First-principles data

According to hybrid DFT (HSE06), MgGeZn₂S₂O₂ (Pmm2) (remark: doubtful: the cell and its end members may not have kept one structure) has a MgGeZn₂O₄–MgGeZn₂S₄ mixing energy (Pmm2 endmembers as reference) of 51.97 meV atom⁻¹.